Simulation summary

Li26AgBi9 in P63/mcm
functional: r2SCAN+rVV10
bulk modulus K: 28 GPa

Hf₂Mg₂Li₃O₆N in C2/m
functional: DFT (r2SCAN)
formation energy from the elements: -2.78 eV/atom

RePdP2 in P2/m
functional: r2SCAN+rVV10
cell volume per atom: 15.1 Å3/atom

MoSn₂O₇ in P2₁/c
functional: r2SCAN+rVV10
cell volume per atom: 12.2 Å3/atom

VSrO₃ in P6₃/mmc
functional: DFT (r2SCAN)
largest local moment: 0.79 μ_B
net magnetization: 0.19 T
modulus of the electron spin polarization P(EF): 98 %
FM stabilisation energy against the most favourable competing order: 35 meV per magnetic atom

MnKCs₂H₆ in I4/mmm
functional: DFT (r2SCAN)
density ρ: 3.32 g/cm3
energy above the convex hull of competing phases: 22 meV/atom
E_coh: 2.17 eV/atom
N(EF): 0.02 per eV per atom

SnSr₃Se₄ in Pm3̄m
functional: hybrid DFT (HSE06)
computed band-gap energy: 0.83 eV

Cr₄FeNaS₈ in F4̄3m
functional: hybrid DFT (HSE06)
cell volume per atom: 18.8 Å3/atom

PdHf₅Ca in P2₁/m
functional: DFT (r2SCAN)
density ρ: 10.74 g/cm3
energy above the convex hull of competing phases: 45 meV/atom
E_coh: 5.61 eV/atom
N(EF): 0.59 per eV per atom

CsNiO2 in Cmce
functional: r2SCAN+U
elastic shear modulus: 13 GPa
Young's modulus: 36 GPa

Ge₃MoN₃ in P3̄m1
functional: DFT (r2SCAN)
density ρ: 6.27 g/cm3
energy above the convex hull of competing phases: 83 meV/atom
E_coh: 4.70 eV/atom
N(EF): 0.11 per eV per atom

CuZr2MoN4 in P21/m
functional: DFT (r2SCAN)
cell volume per atom: 11.2 Å3/atom

Al₂FeSb₃ in P3m1
functional: DFT (r2SCAN)
bulk modulus K: 54 GPa

pyrochlore Ru₂Cd₂O₇
functional: DFT (r2SCAN)
density ρ: 6.88 g/cm3
energy above the convex hull of competing phases: -99 meV/atom
E_coh: 4.36 eV/atom

Hf₃CrN₅ in P1̄
functional: DFT (r2SCAN)
magnetization M: 0.00 μB/atom

Rb4NaGeO3(NH)(NH2) in P-1, gap: HSE06, wavelength: 589, thickness: 500
functional: DFT (r2SCAN)
computed Kane energy at the minimum direct band gap: 0.21 eV